Relaxed structures from a DFT study of interstitial H near the interface of SiO2 on 4H-SiC(1-100)

They can include metastable forms and reference structures, such as a clean host or a free molecule. Learned potentials proposed many of the starting structures, and made any amorphous part.

A periodic cell (C160H9O138Si224, net moment 1 μB), relaxed in HSE06:
531
Lattice="12.3112 10.0772 0 -12.3112 10.0772 0 -0.1149 0.7693 25.09" pbc="T T T"
Si -4.682 5.168 0.197
Si 4.532 5.279 0.184
C -4.541 7.073 0.21
C 7.77 7.072 0.209
C -7.698 7.193 0.166
C 4.613 7.193 0.165
H -9.268 10.029 0.187
H 3.042 10.028 0.187
Si -4.682 15.244 0.197
Si 4.531 15.357 0.184
Si 1.485 5.294 0.328
C 1.497 7.184 0.252
Si 1.484 15.372 0.328
C 1.496 17.261 0.252
Si -1.557 5.146 0.368
C -1.563 7.038 0.379
Si -1.558 15.222 0.368
C -1.563 17.114 0.379
Si 3.033 2.786 1.132
C -3.155 4.542 1.142
Si -9.248 7.763 1.141
Si -6.139 7.771 1.065
Si 3.064 7.762 1.141
Si 6.171 7.77 1.064
Si 6.101 12.769 1.149
Si 3.031 12.863 1.131
C -3.155 14.617 1.141
C -6.232 14.653 1.061
C 6.079 14.655 1.062
Si -0.009 2.649 1.171
Si -3.12 2.697 1.24
C -0.005 4.536 1.188
C 3.04 4.679 1.195
Si -3.091 7.757 1.211
Si -0.025 7.76 1.195
Si 9.22 7.756 1.211
C -9.261 9.631 1.21
C -0.07 9.638 1.21
C 3.05 9.63 1.21
C -6.137 9.655 1.175
C -3.113 9.653 1.197
C 6.172 9.654 1.171
C 9.2 9.653 1.194
Si -0.011 12.726 1.173
Si -6.209 12.768 1.151
Si -3.121 12.773 1.241
C -0.006 14.613 1.188
C 3.039 14.756 1.195
Si -0.026 17.837 1.195
C -0.071 19.716 1.21
C 1.536 2.087 2.04
Si -7.712 10.281 2.033
Si 4.599 10.28 2.034
C -7.755 12.179 2.013
C 1.535 12.164 2.04
C 4.554 12.18 2.011
C -1.562 2.081 2.082
Si -10.806 10.271 2.053
Si -4.641 10.267 2.103
Si -1.582 10.263 2.109
Si 1.506 10.271 2.053
Si 7.67 10.264 2.096
Si 10.728 10.263 2.11
C -4.673 12.163 2.079
C -1.563 12.157 2.083
C 7.638 12.163 2.076
Si -6.198 5.221 2.881
Si -3.125 5.215 2.924
Si 6.114 5.215 2.881
C -6.158 7.119 2.862
C 3.059 7.139 2.928
C 6.152 7.112 2.86
Si -3.126 15.287 2.924
C 3.058 17.217 2.927
Si -0.022 5.203 2.957
Si 3.051 5.252 2.957
C -3.098 7.11 2.959
C -0.02 7.103 2.952
Si -0.024 15.278 2.958
Si 3.048 15.331 2.956
C -3.096 17.18 2.958
C -0.021 17.178 2.953
Si -1.556 2.708 3.837
Si 1.52 2.707 3.821
C -4.664 4.601 3.806
C -1.578 4.595 3.822
C 1.517 4.597 3.848
C 4.59 4.599 3.811
Si -4.643 7.737 3.818
Si -1.558 7.733 3.844
Si 1.519 7.748 3.831
Si 7.668 7.725 3.814
Si -7.703 7.754 3.789
Si 4.609 7.753 3.789
C -10.807 9.636 3.83
C -7.711 9.642 3.812
C 1.505 9.636 3.83
C 4.601 9.641 3.812
C 7.673 9.604 3.836
Si -7.736 12.786 3.803
Si -4.656 12.783 3.836
Si -1.565 12.78 3.842
Si 1.516 12.784 3.821
Si 4.567 12.791 3.798
Si 7.655 12.795 3.828
C -4.663 14.67 3.807
C -1.579 14.666 3.823
C 1.516 14.674 3.848
C 4.588 14.682 3.81
Si -1.559 17.809 3.844
Si 1.517 17.825 3.831
C -4.638 9.624 3.856
C -1.57 9.621 3.863
C 10.74 9.621 3.863
Si -0.028 0.184 4.727
C -0.023 2.082 4.714
Si -9.26 10.262 4.703
Si -6.183 10.265 4.713
Si -3.103 10.259 4.739
Si -0.026 10.262 4.727
Si 3.053 10.261 4.703
Si 6.139 10.26 4.719
Si 9.196 10.255 4.746
C -9.263 12.157 4.703
C -6.196 12.157 4.694
C -3.107 12.156 4.721
C -0.026 12.159 4.714
C 3.046 12.158 4.703
C 6.11 12.168 4.69
C 9.21 12.168 4.718
Si -4.65 5.23 5.589
Si -1.57 5.229 5.6
Si 1.508 5.227 5.62
Si 4.59 5.225 5.586
C -7.711 7.126 5.575
C -4.641 7.12 5.594
C -1.562 7.118 5.614
C 1.514 7.121 5.612
C 4.599 7.12 5.574
C 7.67 7.115 5.594
H 7.672 11.072 5.604
Si -4.65 15.301 5.589
Si -1.572 15.3 5.599
Si 1.507 15.304 5.62
Si 4.589 15.308 5.586
C -1.561 17.189 5.614
C 1.514 17.198 5.612
Si -3.093 2.718 6.497
Si -0.032 2.707 6.485
C -3.104 4.602 6.484
C -0.041 4.597 6.499
C 3.054 4.595 6.496
Si -6.176 7.747 6.475
Si -3.102 7.745 6.493
Si -0.029 7.743 6.505
Si 3.061 7.742 6.484
Si 6.132 7.736 6.476
C -9.262 9.631 6.481
C -6.178 9.633 6.483
C -3.096 9.632 6.506
C -0.029 9.631 6.5
C 3.045 9.631 6.481
C 6.117 9.615 6.492
C 9.231 9.615 6.516
Si -9.267 12.782 6.472
Si -6.186 12.781 6.46
Si -3.101 12.782 6.493
Si -0.034 12.784 6.485
Si 3.042 12.783 6.472
Si 6.118 12.793 6.463
C -6.19 14.668 6.466
C -3.105 14.671 6.483
C -0.041 14.673 6.499
C 3.054 14.674 6.496
C 6.12 14.676 6.466
Si -3.099 17.812 6.494
Si -0.029 17.819 6.505
Si 3.06 17.82 6.484
C -0.026 19.707 6.5
C -7.722 12.155 7.325
C 4.587 12.154 7.326
C -1.557 2.088 7.397
C 1.499 2.079 7.356
Si -10.802 10.262 7.375
Si -7.721 10.26 7.354
Si -4.638 10.264 7.371
Si -1.559 10.267 7.396
Si 1.507 10.262 7.375
Si 4.585 10.257 7.356
Si 7.673 10.259 7.358
Si 10.758 10.264 7.399
C -4.646 12.157 7.351
C -1.56 12.165 7.395
C 1.497 12.157 7.356
C 7.665 12.169 7.357
C -6.166 7.119 8.244
C 6.145 7.113 8.245
Si -6.188 15.3 8.233
Si 6.122 15.305 8.234
Si -3.101 5.232 8.263
Si -0.05 5.227 8.281
Si 3.054 5.223 8.281
C -3.1 7.124 8.268
C -0.037 7.119 8.288
C 3.062 7.117 8.27
Si -3.102 15.304 8.262
Si -0.05 15.303 8.281
Si 3.054 15.301 8.281
C -3.1 17.195 8.269
C -0.038 17.196 8.288
C 3.062 17.195 8.27
Si 1.487 2.697 9.123
C -4.655 4.599 9.094
C 1.489 4.588 9.146
Si -7.689 7.733 9.14
Si 4.623 7.732 9.14
Si 7.676 7.749 9.148
Si -4.636 7.75 9.149
C -7.714 9.616 9.118
C -4.629 9.635 9.141
C 4.595 9.616 9.121
C 7.682 9.634 9.14
Si -7.718 12.782 9.075
Si -4.647 12.784 9.117
Si 1.487 12.775 9.123
Si 4.593 12.782 9.077
Si 7.664 12.79 9.128
C -4.655 14.671 9.093
C 1.489 14.665 9.146
Si -1.558 2.714 9.184
C -1.584 4.606 9.209
C 4.608 4.593 9.164
Si -1.58 7.749 9.183
Si 1.514 7.743 9.151
C -10.809 9.63 9.153
C -1.553 9.638 9.174
C 1.501 9.63 9.153
C 10.76 9.638 9.177
Si -1.558 12.79 9.182
C -1.583 14.682 9.209
C 4.608 14.672 9.164
Si -1.581 17.825 9.183
Si 1.513 17.82 9.151
C -9.258 12.123 9.905
C 3.052 12.123 9.905
Si -9.25 10.227 10.004
Si 3.06 10.227 10.005
Si -6.182 10.265 9.986
Si -3.093 10.275 10.041
Si 6.131 10.264 9.986
Si 9.217 10.274 10.041
C -6.202 12.147 9.95
C 6.109 12.148 9.952
C -3.115 12.157 10.014
C 9.197 12.158 10.016
C -0.013 2.098 10.104
Si -0.022 10.27 10.082
C -0.014 12.174 10.103
Si -0.021 20.347 10.084
Si -4.663 5.237 10.84
Si -4.663 15.312 10.837
Si 1.481 5.235 10.913
C -7.645 7.114 10.925
C -4.631 7.136 10.932
C 1.517 7.126 10.928
C 4.666 7.114 10.925
C 7.68 7.134 10.931
Si 1.48 15.312 10.912
C 1.517 17.203 10.928
Si 4.648 5.22 10.973
Si -1.595 5.258 11.015
C -1.602 7.151 10.989
Si -1.596 15.334 11.014
Si 4.648 15.298 10.974
C -1.602 17.228 10.989
Si -9.276 12.776 11.6
Si 3.035 12.776 11.601
C 3.033 4.587 11.733
Si -6.243 12.754 11.701
Si 6.067 12.754 11.703
C 3.033 14.664 11.733
C -3.193 4.566 11.777
Si 3.11 7.696 11.767
Si -6.136 7.807 11.825
Si -0.031 7.762 11.804
Si 6.176 7.807 11.824
C -9.236 9.568 11.786
C 3.075 9.568 11.786
C -6.172 9.68 11.751
C -3.089 9.698 11.83
C 6.139 9.68 11.751
C 9.222 9.698 11.83
Si -3.102 12.764 11.784
Si 9.21 12.764 11.786
C -6.104 14.626 11.844
C -3.193 14.643 11.776
C 6.207 14.627 11.845
Si -0.032 17.838 11.804
Si 3.11 17.773 11.767
Si -0.013 2.752 11.918
C -0.047 4.648 11.922
Si -3.138 7.822 11.867
C -0.018 9.626 11.88
Si -0.013 12.829 11.917
C -0.047 14.725 11.922
Si -3.139 17.899 11.867
C -0.018 19.703 11.88
C 1.615 2.051 12.644
Si -7.719 10.281 12.639
Si 4.593 10.281 12.639
C 1.614 12.129 12.644
C -7.796 12.171 12.578
C -4.708 12.201 12.624
C 4.514 12.17 12.579
C 7.603 12.201 12.625
C -1.576 2.088 12.706
Si -10.74 10.222 12.682
Si 1.571 10.223 12.682
Si -4.662 10.335 12.659
Si 7.649 10.335 12.659
C -1.576 12.165 12.705
Si -1.549 10.294 12.785
Si 10.762 10.293 12.786
O -3.618 4.943 13.13
O -3.618 15.02 13.129
O 3.28 6.923 13.218
O 3.28 17 13.218
O -0.079 7.1 13.303
O -0.079 17.177 13.303
Si 2.985 5.334 13.436
Si 2.984 15.412 13.436
O -5.926 7.51 13.452
O 6.385 7.509 13.452
O -3.342 7.571 13.497
Si -5.158 14.524 13.505
Si 7.153 14.523 13.507
O -3.342 17.648 13.497
Si 0.079 5.506 13.609
Si 0.078 15.583 13.609
H -1.643 2.478 13.731
H -1.644 12.556 13.729
O 2.122 2.527 13.924
O 2.121 12.605 13.924
O -4.997 12.913 13.862
O 7.314 12.913 13.863
H -7.678 9.831 14.045
H 4.633 9.831 14.045
Si -8.55 12.858 14.11
Si 3.76 12.858 14.111
O 1.561 5.248 14.179
O -10.576 9.718 14.213
O -4.702 9.732 14.174
O 1.733 9.719 14.213
O 7.609 9.732 14.174
O 1.561 15.326 14.179
O 3.997 4.404 14.309
Si -4.655 8.106 14.324
Si 7.656 8.106 14.324
O 3.996 14.481 14.31
O -1.489 9.836 14.36
O 10.822 9.836 14.36
O -5.682 5.12 14.841
O -0.919 5.091 14.807
O -5.682 15.197 14.84
O -0.92 15.168 14.807
O -8.118 12.167 15.477
O 4.193 12.167 15.478
O 2.795 7.746 15.742
Si 1.766 9.006 15.659
O 2.795 17.823 15.743
Si 1.767 19.083 15.659
O -4.654 7.836 15.918
O 7.657 7.835 15.918
Si -1.123 9.422 15.887
Si -1.122 19.499 15.887
O 0.24 8.537 15.954
O 0.24 18.615 15.954
Si -0.966 4.685 16.372
Si -0.966 14.763 16.371
Si -6.201 15.242 16.365
Si 6.11 15.241 16.366
O -1.284 3.101 16.456
O -7.232 6.414 16.454
O 5.079 6.414 16.453
O -1.284 13.179 16.456
O -2.352 8.686 16.601
O -2.351 18.763 16.602
O -10.018 10.101 16.743
O 2.293 10.101 16.743
Si -8.319 7.531 16.828
Si 3.992 7.531 16.827
O -0.796 10.704 16.793
O 11.516 10.704 16.794
Si -8.107 12.919 16.91
Si 4.204 12.919 16.911
O -6.821 13.868 16.947
O 5.49 13.867 16.948
O 2.961 3.854 17.105
O 0.459 4.929 17.139
O -2.173 5.451 17.102
O -7.679 9.027 17.083
O 4.632 9.027 17.082
O 2.961 13.932 17.105
O 0.459 15.006 17.138
O -2.173 15.528 17.101
O -4.875 5.269 17.23
Si -3.803 8.36 17.232
Si 8.509 8.36 17.232
O -4.876 15.347 17.23
Si -0.609 2.039 17.471
Si -0.61 12.117 17.471
O 0.939 2.427 17.715
Si -8.71 10.152 17.709
Si 3.601 10.152 17.709
O 0.939 12.504 17.715
Si 1.538 3.926 17.842
Si 1.538 14.004 17.842
O -8.117 11.647 17.917
O 4.194 11.647 17.918
Si -3.514 5.534 18.002
O -4.528 9.642 17.966
O 7.783 9.642 17.965
Si -3.514 15.612 18.002
O 3.264 7.114 18.217
O 3.264 17.191 18.218
O -3.64 7.143 18.325
O -3.64 17.22 18.325
O -1.271 2.146 18.931
O -1.271 12.223 18.931
O -3.446 4.371 19.146
O -3.446 14.448 19.146
O -9.108 9.605 19.181
O 3.203 9.604 19.181
O 1.81 4.333 19.379
O 1.809 14.41 19.379
Si -4.299 10.21 19.503
Si 8.012 10.21 19.503
Si -8.972 8.028 19.554
Si 3.339 8.028 19.554
O -2.73 9.797 19.642
O 9.581 9.797 19.642
O -4.43 11.87 19.784
O 7.881 11.87 19.784
O -7.499 7.78 20.157
O 4.812 7.779 20.155
Si -3.765 13.336 20.314
Si 8.546 13.336 20.314
O -0.614 8.181 20.366
O -0.614 18.258 20.366
Si -1.036 2.178 20.532
O 2.082 7.636 20.461
O -5.308 9.322 20.469
O 7.003 9.322 20.469
Si -1.036 12.255 20.532
O 2.082 17.714 20.461
Si -1.643 9.389 20.761
Si -1.643 19.467 20.761
Si 1.206 4.351 20.877
Si 1.205 14.428 20.876
O 0.189 3.104 21.018
O 0.189 13.181 21.017
O -2.414 2.81 21.088
O 0.404 5.756 21.056
Si 0.618 7.363 21.074
Si -6.208 8.078 21.073
Si 6.104 8.077 21.073
O -0.788 10.74 21.056
O 11.523 10.74 21.056
O -2.414 12.887 21.087
O 0.403 15.834 21.056
Si 0.618 17.441 21.074
O -5.383 6.688 21.255
O 6.928 6.688 21.254
O -4.535 14.27 21.435
O 7.776 14.27 21.435
O 2.43 4.154 21.955
O -2.629 8.979 21.964
O 9.681 8.98 21.964
O 2.429 14.232 21.954
Si -4.517 5.655 22.17
Si -4.517 15.732 22.17
O -3.078 6.432 22.361
O -3.078 16.51 22.361
O -6.826 8.359 22.533
O 5.485 8.358 22.532
O 0.636 7.904 22.584
O 0.636 17.981 22.583
Si -2.936 7.893 23.084
O -9.372 8.981 23.14
O 2.938 8.981 23.139
Si -2.936 17.97 23.084
Si 2.741 4.513 23.503
Si 2.74 14.591 23.502
Si -7.834 8.937 23.628
Si 4.477 8.937 23.627
O -4.997 5.473 23.722
Si 1.41 8.797 23.661
O -11.545 10.305 23.704
O 0.765 10.304 23.705
O -4.997 15.55 23.722
Si 1.41 18.874 23.662
O 4.09 5.422 23.766
O -7.339 10.498 23.759
O 4.972 10.499 23.755
O 4.089 15.5 23.766
O 1.458 5.424 23.921
O -4.306 8.24 23.928
O 8.005 8.24 23.927
O -1.816 10.947 23.916
O 10.497 10.949 23.913
O -4.66 10.978 23.883
O 7.652 10.981 23.881
O 1.457 15.502 23.921
H -1.621 5.499 24.048
H -1.622 15.577 24.047
O -1.662 8.113 24.065
O -1.662 18.191 24.065
Si -0.327 1.038 24.584
O 2.859 3.268 24.577
Si -0.327 11.115 24.585
Si -6.134 11.197 24.574
Si 6.176 11.197 24.571
Si -3.238 11.285 24.623
Si 9.074 11.286 24.621
O 2.857 13.346 24.576
O -0.089 2.654 24.784
O -0.091 12.731 24.785
O -6.347 12.803 24.764
O 5.963 12.804 24.762
O -3.227 12.904 24.832
O 9.086 12.905 24.831
